Simulation summary

Q: What does DFT-PBEsol give for Cs3Au2I (P4/mmm)?
A: The hole mass (harmonic mean over directions) is 0.310 m_e, the shear modulus (Hill average) is 8.23 GPa, the Young's modulus (Hill average) is 20.61 GPa, the elastic constant C11 is 24.49 GPa and the elastic constant C12 is 8.86 GPa.